Simulation summary

## Ruddlesden-Popper Ba2ZrO4, under biaxial strain of -1.5% in the (001) plane
r²SCAN results
(001) out-of-plane strain: 1.094 %

## InGa3Al2P6 (Pmm2)
r²SCAN results
remark: without LO-TO splitting
maximum zone-center phonon frequency (no LO-TO splitting): 453 1/cm